Fe2Ni6Au (space group C2/m, #12) by r2SCAN => magnetisation 1.14 T, spin polarisation at Fermi level -62 %
Cs2KBr3 (space group P-3m1, #164) by HSE06 => computed band gap 5.52 eV
Cs3Ag2PuBr9 (space group P-3m1) by r2SCAN+rVV10 => formation energy -1.52 eV per atom
NiRuSe4 (space group P2_1/c, #14) by r2SCAN => energy above hull 8 meV/atom, cohesive energy 3.93 eV/atom, density 7.30 g/cm³